{"formula": "SrCu6As4", "sg": "P-6m2", "xc": "the RPA on the bulk modulus (on r2SCAN's orbitals)", "B_RPA [GPa]": 95.3}
{"formula": "Zr4CN3", "sg": "R-3m", "xc": "the RPA on the bulk modulus (on r2SCAN's orbitals)", "B_RPA [GPa]": 259}
{"formula": "Nb5H4", "sg": "I4/m", "xc": "the RPA on the bulk modulus (on r2SCAN's orbitals)", "B_RPA [GPa]": 190}
{"formula": "TaSiAs", "sg": "P4/nmm", "xc": "the RPA on the bulk modulus (on r2SCAN's orbitals)", "B_RPA [GPa]": 172}
{"formula": "ordered MgSe0.75S0.25", "sg": "R3m", "xc": "the RPA on the bulk modulus (on r2SCAN's orbitals)", "B_RPA [GPa]": 54.4}
{"formula": "GaTi3C2 MAX phase", "xc": "the RPA on the bulk modulus (on r2SCAN's orbitals)", "B_RPA [GPa]": 169}
{"formula": "NbAcO4", "sg": "I41/a", "xc": "the RPA on the bulk modulus (on r2SCAN's orbitals)", "B_RPA [GPa]": 107}
{"formula": "Al3Ca2Si", "sg": "R-3m", "xc": "the RPA on the bulk modulus (on r2SCAN's orbitals)", "B_RPA [GPa]": 64}